Calculated properties

Task: estimate the DFT (r2SCAN) result for La2NiSi2 (C2/m).
Answer: partial DOS of La 5d states at E_F per eV and La atom 0.59, partial DOS of La 4f states at E_F per eV and La atom 0.054, partial DOS of Ni 3d states at E_F per eV and Ni atom 0.33 and partial DOS of Si 3p states at E_F per eV and Si atom 0.18

Task: estimate the r²SCAN+U result for BaWF6 (C2/m).
Answer: net spin moment 0.25 μB/atom